Computed values

At the r2SCAN+rVV10 level, a (111)-oriented surface of zinc-blende BP (No. 216) (remark: may be polar) shows a surface energy of 2.9 J/m2.